compound, space group, case, theory, remark, result
SiC, P63mc, "He interstitial at the C-core 30° basal Shockley partial dislocation, 4H polytype, Burgers vector 1/3⟨1-100⟩, line along ⟨11-20⟩, glide plane (0001), core structure: glide set, with its core atoms paired along the line, one defect per 12.3 Å of line", r²SCAN, -, "distance between helium and its closest atom in the bulk, charge 0 2.01 angstrom; Löwdin charge of He in the bulk, charge state 0 0.11 e; ΔV_rel (bulk, q = 0) 3.5 Å³"
thermal atomic layer deposition of iridium on the Ir(100) surface from Ir(EtCp)(cod) followed by O2 and then H2, -, "doses: 10 Pa for 2 s then 100 Pa for 10 s then 100 Pa for 10 s, with 5 s purges, cod: 1,5-cyclooctadiene", a mean-field microkinetic model on r²SCAN+rVV10//rev-vdW-DF2 (worse than guessing on published processes), "this model missed its lab check; the model has no sink for the precursor's carbon, so any that stays limits growth; no sign that the precursor is stable", "upper bound of the ALD temperature window, 50–400 °C scan 400 °C"
CdTe, -, Zr dopant on a Cd site (ZrCd), DD-RSH-CAM, "spin-orbit coupling matters here, and is left out; less sure for a partly filled d or f shell", (+2/+1) level relative to the valence band maximum 0.95 eV; (+2/+1) level's depth below the conduction band minimum 1.01 eV; (+1/0) level relative to the valence band maximum 1.66 eV; (+1/0) level's depth below the conduction band minimum 0.31 eV
V_O defect in the interface region of a-Al2O3 on a-SiO2, -, "0.9 Å into the amorphous SiO2 from interface 1, total charge 0, reaction: Si-Si + H2O → Si-OH + H-Si", r²SCAN, "one path at one site in one model; an end point may not be fully relaxed; more than one step, with one saddle converged; not checked against measurements", barrier for the forward reaction 1.94 eV
monoclinic Ga2O3, -, "H–Be complex (H_i–Be_Ga), defect charge 0, Ga site with CN = 4, host d(Ga–O) = 1.84–1.87 Å", r²SCAN, "such values missed their lab check, which had only other elements", "Ga 2p initial-state CLS (binding-energy scale, perfect-crystal reference) of one atom at a distance of 2.8 Å from the defect centre 0.00 eV; initial-state E_B(defective) − E_B(pristine) for Ga 2p, averaged over 2 atoms 2.9 Å from the defect center 0.26 eV; Ga 2p initial-state CLS (binding-energy scale, perfect-crystal reference) of one atom at a distance of 3.0 Å from the defect centre -0.11 eV; initial-state E_B(defective) − E_B(pristine) for Ga 2p, averaged over 2 atoms 3.6 Å from the defect center 0.10 eV"
hydroxylated (-111)-oriented monoclinic HfO2 surface with 2.3 × 10¹⁴ terminal and 2.3 × 10¹⁴ bridging OH per cm², -, "band of the O-H stretch of hydrogen-bonded OH bonded to two Hf (one mode per cell) at the reacting site before the step O-H* + GaEt3 → O-GaEt2* + C2H6, A_cell = 1.3 nm²", GGA-PBEsol, -, ⟨d⟩ of the stretching bonds 1.030 angstrom
amorphous Ga-Zn oxide (Ga:Zn = 2:1), -, "Zn atom (neighbours O at 1.95, 1.99 and 2.01 Å; H at 1.76 Å; nearest metal Ga at 3.00 Å; 1.76 Å from the defect) at an O vacancy holding one H (charge 0; as H on metal; the missing O was bonded to 2 Ga and 1 Zn; nearest metals Ga at 1.8 Å, Zn at 2.0 Å, Ga at 2.4 Å, Ga at 2.6 Å and Zn at 3.2 Å)", HSE06 on r²SCAN geometries, not checked against measurements; a learned potential made the glass; it may ionize in a larger cell; the isotropic part lacks core polarization; this form is never the stable one in HSE06, Fermi contact term a_iso for ⁶⁷Zn 65.0 MHz; smallest-magnitude ⁶⁷Zn A-tensor principal component 61.0 MHz; ⁶⁷Zn hyperfine principal value (intermediate in magnitude) 61.9 MHz; ⁶⁷Zn hyperfine tensor eigenvalue of greatest magnitude 72.2 MHz
reaction Si2H6* + F* → SiH3SiH2* + HF* on Ru/Si-terminated CsCl-type RuSi(110) precovered with 12.3 F per nm², -, lateral cell area: 0.97 nm², harmonic transition-state theory on optB88-vdW//rev-vdW-DF2, "the same calculation in rev-vdW-DF2 missed its lab check on clean surfaces' barriers; the surface itself rearranges; the layer rearranges into a lower form than its reference; a pose with a barely broken bond is lower; an adsorbate has partly split; an adsorbed state may be short-lived; the layer has a lower arrangement that the search missed; may include a further rebuilding of the surface; only an estimate, as no saddle converged", "300 °C reverse rate constant per site at unit coverages, log10(k/s⁻¹) 5.7"
Y-substituted m-phase Hf0.75Zr0.25O2 (P21/c) with an Y cation fraction of 12.5% and a compensating O-vacancy fraction of 3.12%, -, "no applied stress, one SQS realization with cell contents Hf21Zr7Y4O62", r²SCAN, not checked against measurements, orientationally averaged ε_∞ 4.48
In-Zn-O in the amorphous phase (In:Zn at. ratio 2:1), -, "O atom (of a hydroxyl; neighbours In at 2.19 Å (which has 5 O), In at 2.28 Å (6 O), In at 2.32 Å (5 O); H at 0.978 Å; 0.98 Å from the defect) at interstitial H (charge -1; as a hydroxyl; nearest metals In at 2.4 Å, In at 2.7 Å, In at 2.7 Å, In at 3.3 Å and In at 3.4 Å)", HSE06 ΔSCF on r²SCAN geometries, "a learned potential made the glass; it may ionize in a larger cell; metals trap two of the electrons, and in HSE06 such forms are almost never as stable as charge +1; without the cell's charged background, about 0.2 eV higher per unit of positive charge", core-electron binding energy shift ΔCEBE of O 1s from the O mean in the defect-free film 1.70 eV
Pmc21 MgZnO2 doped with 2.6×10^21 cm^-3 In on Mg sites (12.5% substitution), -, "ordered alloy supercell, periodic charge-neutral doping, pristine r2SCAN lattice constants, SOC not included", TASK on r²SCAN geometries, not checked against measurements, "valence-band shift ΔE_v relative to the undoped crystal, aligned at the host cores -0.059 eV; spectral weight retained by the valence band edge 96 %; In contribution to the valence band maximum 0.6 %; conduction-band shift ΔE_c relative to the undoped crystal, aligned at the host cores -0.734 eV; spectral weight retained by the conduction band edge 89 %; In character at the bottom of the conduction band 17 %"
Al, Fm-3m, "interstitial Ar, Ar takes a site of Al and pushes that atom out, under 1 bar of Ar, if no compound forms", r²SCAN, "not checked against measurements; the small cell strains the interstitial, raising its energy", base-10 logarithm of the solid solubility of argon at 100 °C in atoms per matrix atom -119.2; base-10 logarithm of the solid solubility of argon at 400 °C in atoms per matrix atom -68.5; base-10 logarithm of the solid solubility of argon at 800 °C in atoms per matrix atom -44.9
a-InGaZnO (In:Ga:Zn = 1:4:1), -, "Ga atom (bonded to 4 O; 3.89 Å from the defect) at an O vacancy (charge 0; the missing O was bonded to 3 Ga; nearest metals Ga at 1.2 Å, Ga at 1.7 Å, Ga at 3.0 Å, Zn at 3.1 Å and Ga at 3.5 Å)", r²SCAN, such values missed their lab check; a learned potential made the glass, C_Q(⁷¹Ga) -12.0 MHz; η (EFG) 0.69
HfZrO4, Pc, "F on O's site next to Ta on Hf's site, polar orthorhombic phase, Hf and Zr in alternate (001) planes, charge -2, on the O site with 2 Hf at 2.13 to 2.25 Å and 2 Zr at 2.13 to 2.26 Å", r²SCAN, such values missed their lab check, "initial-state ΔE_B(O 1s), defective minus perfect crystal, for a single atom 1.8 Å from the defect centre (lower signed value of 2 site types there) -0.24 eV; initial-state O 1s core-level binding energy shift relative to the pristine crystal for an atom 1.8 Å from the defect center (higher value of 2 inequivalent site types at that distance) 0.12 eV; O 1s initial-state CLS (binding-energy scale, perfect-crystal reference) of one atom at a distance of 2.5 Å from the defect centre -0.61 eV; O 1s initial-state CLS (binding-energy scale, perfect-crystal reference) of one atom at a distance of 2.6 Å from the defect centre -0.28 eV; O 1s initial-state CLS (binding-energy scale, perfect-crystal reference) of one atom at a distance of 2.7 Å from the defect centre -0.19 eV; initial-state ΔE_B(O 1s), defective minus perfect crystal, for a single atom 3.2 Å from the defect centre (lower signed value of 2 site types there) -0.28 eV"
gaseous Rh(SiHF2)(CO)4, -, -, ωB97X-D3(BJ), -, μ 2.87 D
gaseous LaH(OiPr)2, -, name: hydridodiisopropoxolanthanum, binary-encounter-Bethe (BEB) theory on G0W0 levels//ωB97X-D3(BJ), not checked against measurements, electron-impact total ionization cross section (TICS) at 70 eV 28.4 Å²; electron-impact total ionization cross section (TICS) at 100 eV 27.6 Å²; electron-impact total ionization cross section (TICS) at 200 eV 21.8 Å²; electron-impact total ionization cross section (TICS) at 500 eV 12.8 Å²; electron-impact total ionization cross section (TICS) at 1000 eV 7.74 Å²
ZrO2 (polar orthorhombic Pca2₁) doped with La on 6.25% of the cation sublattice and charge-balanced by vacancies on 1.56% of O sites, -, "(111) film, in-plane biaxial strain -3%, a single quasi-random Zr30La2O63 configuration, best (lowest) unconstrained path found for reversing P in 32 f.u.", r²SCAN+rVV10, -, volume per cation site at the transition state 33.50 Å³; calculated band gap (at the transition state) 3.5 eV
"Ge(100)-(2×1), with one SH and one H on each dimer, and every SH on the same side of the row", -, "band of the skeletal bend at Mo bonded to Cl, two O and S (one mode per cell) at the reacting site after the step S-H* + MoO2Cl2 → S-MoO2Cl* + HCl, 1.3 nm² cell", rev-vdW-DF2, the product may have lower forms, wave number (harmonic) 298 1/cm
Cu(P(CH3)3)Cp adsorbed on Al-terminated θ-CuAl2(001) precovered with 6.6 CH3 per nm², -, 1.83 nm² cell, RPBE//rev-vdW-DF2, the same calculation in rev-vdW-DF2 missed its lab check on clean surfaces; it binds differently on the clean surface, adsorption energy difference from the bare surface (positive if weaker) 0.77 eV
a 5-atom Pt cluster on bare NiAl(110), -, unreacted with the surface, r²SCAN+rVV10, "this method missed its lab check; a larger cell may hold a lower, longer shape; rests on an intact structure that is metastable against reacting with the surface", energy of the non-flat (heaped or upright) geometry referenced to the flat-lying geometry 1.19 eV
Si44O66 model of amorphous SiOₓ with x = 1.5, -, one triplet O2 molecule, transition-state theory on r²SCAN on r²SCAN+rVV10 geometries, not checked against measurements; the glass is a bond-switching model; the search can miss sites where the gas takes an electron or reacts; uncertain by an order of magnitude or more; a real film may be far more permeable, common logarithm of the infinite-dilution permeability in mol m⁻¹ s⁻¹ Pa⁻¹ at T = 25 °C (median of 5 supercells) -30.1; common logarithm of the infinite-dilution permeability in mol m⁻¹ s⁻¹ Pa⁻¹ at T = 200 °C (median of 5 supercells) -24.6; common logarithm of the infinite-dilution permeability in mol m⁻¹ s⁻¹ Pa⁻¹ at T = 400 °C (median of 5 supercells) -21.8; common logarithm of the infinite-dilution permeability in mol m⁻¹ s⁻¹ Pa⁻¹ at T = 900 °C (median of 5 supercells) -18.7
TaSi2, P6222, O_i migration, r²SCAN+rVV10 on rescaled r²SCAN geometries, not checked against measurements; reaching this path from the most stable site may cost more; by separate channels that join only at a higher energy, migration energy E_m within the (001) plane excluding ZPE 0.48 eV; migration energy E_m within the (001) plane including r2SCAN ZPE 0.47 eV
reactant complex of the gas-phase oxidative addition IrCp + NH3 → IrH(NH2)Cp, -, triplet spin state, ωB97X-D3(BJ), -, nitrogen–hydrogen distance for the bond that the reaction cleaves 1.02 angstrom; Mayer bond order of the reaction's scissile N–H bond 0.97; d(Ir–N) for the bond formed by the reaction 2.14 angstrom; Mayer bond order of the new Ir–N bond made by the reaction 0.52; d(Ir–H) for the bond formed by the reaction 2.66 angstrom; Mayer bond order of the new Ir–H bond made by the reaction 0.00
O interstitial near the amorphous HfO2/monolayer WSe2 interface, -, "z = 6.8 Å into a-HfO2 (z = 0 at interface 2), nearest bonded atoms 3 Hf at q = 0 and 3 Hf at q = -2", TASK, one site in one model; one charge is only metastable; the defect moves or rebonds away from this site; its depth differs with its charge; the same calculation in HSE06 missed its lab check, CTL (0/-2) referenced to the VBM of single-layer WSe2 -1.08 eV
GaP, -, "Zr dopant on a Ga site (ZrGa), lowest-energy configuration for each charge state", DD-r²SCAN, not checked against measurements, "relaxation volume in charge state 0 13.2 Å³; minimum dE_f/dε over defect orientations for biaxial tensile strain in the (001) plane, charge state 0 -102 meV/%; maximum dE_f/dε over defect orientations for biaxial tensile strain in the (001) plane, charge state 0 -53 meV/%; dE_f/dε for uniaxial stress ∥ [110] (ε > 0 in tension, q = 0, min. over orientations) -50 meV/%; strain derivative of the defect formation energy for uniaxial stress along [110] (tensile strain positive), charge state 0, maximum over defect orientations -26 meV/%"
wurtzite AlN, P63mc, "Ge on Al's site next to a vacancy of N, net spin 1 μB at charge -1 and 0 μB at charge -2, in a metastable form at charge -1", HISS, one charge is never the lowest (negative U), configuration-coordinate difference ΔQ between the q = -1 and q = -2 equilibrium geometries 3.21 amu^½ Å; ΔR_max between charge states -1 and -2 0.30 angstrom
amorphous Ga-Zn oxide (Ga:Zn = 1:5), -, "O atom (bonded to 1 Ga and 3 Zn; 2.49 Å from the defect) at interstitial H (charge -1; as H on metal; nearest metals Zn at 1.6 Å, Zn at 1.7 Å, Zn at 2.7 Å, Zn at 2.9 Å and Zn at 3.0 Å)", r²SCAN, such values missed their lab check; a learned potential made the glass; usually not the lowest form at this charge; includes a lasting rearrangement of the glass, ¹⁷O quadrupole coupling constant (C_Q) -2.88 MHz; η (EFG) 0.86
decomposition of SiH2Cl2* to SiHCl2* + H* over silicon-terminated tetragonal WSi2(112) with preadsorbed fluorine (14.5 atoms/nm²), -, lateral cell area: 1.24 nm², optB88-vdW//rev-vdW-DF2, the same calculation in rev-vdW-DF2 missed its lab check on clean surfaces' barriers; the layer has a lower arrangement that the search missed; the surface itself rearranges; counts from the reactant's rearranged layer; may include a further rebuilding of the surface, E_TS relative to the gas-phase reactant 1.01 eV; difference in gas-referenced transition-state energy between the covered and clean surfaces (covered − clean) 1.14 eV
Sn substituting for Au at the Σ7 (321)[-111] symmetric tilt grain boundary in fcc Au, -, "1 Sn atom per 0.32 nm² of GB, loaded normal to the GB at 0 K, lateral dimensions fixed, 44-site bicrystal, minimum width 5.1 Å, GB spacing 12 Å, strain relative to the clean bicrystal length, tension positive", r²SCAN, -, σ_n at ε = 15% 6.2 GPa; σ_n at ε = 18% 6.6 GPa; σ_n at ε = 21% 6.7 GPa; σ_n at ε = 24% 6.6 GPa
β-Si3N4, -, "Hf–Al complex (HfSi–AlSi), charge 0, spin 1/2, about Cs symmetry, nucleus: Si with 4 N at 1.69 to 1.76 Å, 3.63 Å from the atom with the most spin, mean of 2 alike", DD-PBE0 on HSE06 geometries, -, net unpaired spin inside the atomic Voronoi polyhedron 0.000 electrons
GaAs, -, "vanadium dopant on a Ga site, charge -1, spin 3/2, about C3v symmetry, nucleus: V with 4 As at 2.50 to 2.51 Å, part of the defect and with the most spin", HSE, "transition-metal guests' couplings missed their lab check; the orbital term is left out, and may be large", A(⁵¹V) principal value (smallest in magnitude) -31.6 MHz; intermediate-magnitude principal value of the ⁵¹V hyperfine tensor -65.9 MHz; A(⁵¹V) principal value (largest in magnitude) -65.9 MHz; core part of the ⁵¹V Fermi-contact hyperfine constant A_FC -216 MHz
reaction 4 HfCpCl3(g) + 1/2 H2(g) + 2 SiH4(g) → HfSi2(s) + 3 HfCl4(g) + 17/2 C2H2(g) + 3 CH4(g), -, -, r²SCAN+rVV10//rev-vdW-DF2, "this method missed its lab check, putting depositions too far uphill", ΔE_el for the reaction 18.84 eV; reaction free energy at 200 °C with each gas at 1 bar 12.37 eV; reaction free energy at 300 °C with each gas at 1 bar 11.09 eV; reaction free energy at 400 °C with each gas at 1 bar 9.80 eV